With HSE06 with spin–orbit coupling, we obtain for electron carriers in monoclinic antimony selenide (space group No. 11) a thermoelectric power (TEP) at 900 K with doping of 1e+18 per cubic centimetre of -47 μV/K.

Calculations on electron carriers in hexagonal yttrium niobium sulfide YNb3S6 (space group No. 193) with r2SCAN with spin–orbit coupling (remark: The undoped crystal's own electrons and holes change the coefficient by 10 μV/K or more up to 10¹⁸ per cm³ at 600 K and up to 10¹⁹ at 900 K, and the second set's often at heavier doping and lower temperature too. Those values hang on the gap, and on giving electrons and holes the same relaxation time. r2SCAN usually makes a gap too narrow. HSE06 gives these bands a gap of 0.85 eV) yield a thermoelectric power (TEP) at 900 K with doping of 1e+18 per cubic centimetre of -86 μV/K and a thermoelectric power (TEP) at 900 K with doping of 1e+21 per cubic centimetre of -96 μV/K.

With r2SCAN with spin–orbit coupling, we obtain for electron carriers in tetragonal zirconium silicon telluride (space group No. 129) (remark: The undoped crystal's own electrons and holes change the coefficient by 10 μV/K or more up to 10²¹ per cm³ at 300 K, up to 10²¹ at 600 K and up to 10²¹ at 900 K, and the second set's often at heavier doping and lower temperature too. Those values hang on the overlap, and on giving electrons and holes the same relaxation time. r2SCAN can close a real gap. HSE06 gives these bands no gap) a thermoelectric power (TEP) at 900 K with doping of 1e+21 per cubic centimetre of -6 μV/K.

Calculations on electron carriers in monoclinic InTeS (space group No. 14) with r2SCAN with spin–orbit coupling (remark: The undoped crystal's own electrons and holes change the coefficient by 10 μV/K or more up to 10¹⁹ per cm³ at 300 K, up to 10²⁰ at 600 K and up to 10²⁰ at 900 K, and the second set's often at heavier doping and lower temperature too. Those values, of which some even have their sign reversed, hang on the gap, and on giving electrons and holes the same relaxation time. r2SCAN usually makes a gap too narrow. HSE06 gives these bands a gap of 0.46 eV) yield a thermoelectric power (TEP) at 900 K with doping of 1e+18 per cubic centimetre of 17 μV/K and a thermoelectric power (TEP) at 900 K with doping of 1e+19 per cubic centimetre of 1 μV/K.